DFT results

3rd TS of Ga-P scission in GaP wet etching (etchant H3PO4, water solvent, cluster model GaCl2(H2O)-PH2), 3 further explicit waters, etchant at 1 mol/L, a path on which the metal first binds the new group; at this point: Ga-P breaks / B3LYP-D4/C-PCM / Ga-P distance (bond to the leaving group): 3.061 Å / magnitude of the imaginary frequency: 77 cm-1
perovskite SrTiO3 with 1 Ba for Sr in 4 formula units, stress-free, space group Pm / r2SCAN+rVV10 (remark: not checked against measurements; a lower form of the perovskite cell exists) / effective coordination number of Sr: 11.9 / largest displacement of Sr from its ideal site: 0.08 Å / mean bond length of Ti: 1.952 Å / shortest bond of Ti: 1.897 Å / effective coordination number of Ti: 5.8 / largest displacement of Ti from its ideal site: 0.11 Å
alpha-Al2O3 in R-3c, vacancy of Al, charge +2, spin 3/2, about C1 symmetry, nucleus: O with 3 Al at 1.85 to 1.95 Å, 3.06 Å from the atom with the most spin / HSE06 (remark: a lower, rearranged state exists; the state is in doubt) / net p spin on the atom (in its PAW sphere): 0.613 electrons
(111)-oriented bixbyite In2O3 with a clean surface, ligand transfer O* + SiF4 → O-SiF3* + F*, which hands F to a top In atom (originally bonded to 5 O), 1.78 nm² cell / ωB97M-V//r2SCAN+rVV10 (remark: not checked against measurements) / adsorption energy before reaction (negative if bound): -1.36 eV
gaseous HfF4(C2H4), name: (ethylene)tetrafluorohafnium / binary-encounter-Bethe (BEB) theory on Hartree-Fock orbitals with an ωB97M-V threshold (remark: not checked against measurements; Hartree-Fock's electronic state may differ from DFT's) / total electron-impact ionization cross section at 12 eV: 0.0261 Å² / total electron-impact ionization cross section at 15 eV: 0.311 Å² / total electron-impact ionization cross section at 20 eV: 1.64 Å² / total electron-impact ionization cross section at 30 eV: 5.23 Å² / total electron-impact ionization cross section at 50 eV: 9.00 Å² / total electron-impact ionization cross section at 70 eV: 10.6 Å²
amorphous In-Ga-Zn oxide (In:Ga:Zn = 2:1:1), In atom (bonded to 5 O; 2.94 Å from the defect) at an O vacancy holding two H (charge +2; as one H on metal and a hydroxyl; the missing O was bonded to 1 In, 1 Ga and 1 Zn; nearest metals Ga at 1.8 Å, Zn at 2.1 Å, In at 2.1 Å, Ga at 3.0 Å and Zn at 3.6 Å) / HSE06 on r2SCAN geometries (remark: such values missed their lab check, which had only other elements; a learned potential made the glass; includes a lasting rearrangement of the glass) / quadrupole coupling C_Q of ¹¹⁵In: -259 MHz
aminated monoclinic HfO2(001), with 3.8 bridging NH2 and 3.8 bridging OH per nm², etch step *Hf + *OH + HCl(g) + H2O(g) → *Hf-Cl + H2O(g) + H2O(g) (HCl turning OH into H2O, with H2O as the proton's relay), 1.06 nm² cell / r2SCAN+rVV10 (remark: the surface is metastable, as it has a lower form) / Bader charge of the reacting Cl atom at the transition state: -0.62 e
antiparallel ZrSe2 homobilayer switching from AbC AcB to AbC BaC stacking by interlayer sliding, under a vertical pressure of 2 GPa, sites lettered from the bottom, anions in capitals / rev-vdW-DF2 (remark: the same calculation in r2SCAN+rVV10 missed its lab check; sensitive to the choice of valence shells) / width of a shear domain wall (Frenkel-Kontorova model): 3.14 nm